Computed values

Zinc replacing aluminum (site 3 of 4) in trigonal NbMoCoAl₉ (space group P312, No. 149) (1 in 27) was studied in HSE03, where its density of states N(E) averaged over approximately EF ± 0.4 eV equals 0.475 states/eV per atom.